Simulation summary

amorphous SiO2 with 4.1 OH per nm², reaction O-H* + SiH(NMe2)3 → O-Si(NMe2)3* + H2 (SiH(NMe2)3 = tris(dimethylamino)silane), 1.45 nm² cell, gas at 10 Pa / transition-state theory on rev-vdW-DF2//r²SCAN+rVV10 (remark: this method missed its lab check on sticking probabilities; one patch of a glass that a learned potential made; the slab has a lower form; with estimated vibrations) / log10 of the net rate per site in s⁻¹, ignoring competing reactions (150 °C) -7.8 / log10 of the net rate per site in s⁻¹, ignoring competing reactions (250 °C) -7.0 / log10 of the net rate per site in s⁻¹, ignoring competing reactions (350 °C) -6.4 / log10 of the net rate per site in s⁻¹, ignoring competing reactions (450 °C) -6.0
low-density amorphous structure of InGaZnO4 at 4.75 grams per cubic centimetre, O atom (bonded to 2 In and 2 Ga at 1.99 to 2.27 Å), defect-free, quenched sample 5 / HSE06 on r²SCAN geometries (remark: such values missed their lab check; a learned potential made the glass) / quadrupole coupling C_Q of ¹⁷O 2.45 MHz